## near-interface Ge dangling bond (back bonds: 2 Ge, 1 O) in Al₂O₃ on Ge(001), 0.9 Å into the Ge from interface 1, the upper (001) face of Ge against Al2O3, total charge 0, reaction: Ge• + HF → Ge-F + H
hybrid DFT (HSE06) results
remark: one path at one site in one model; the released atom ends up bonded, not free; not checked against measurements
energy of the transition state relative to the neutral dangling bond alone and HF in the gas: 0.68 eV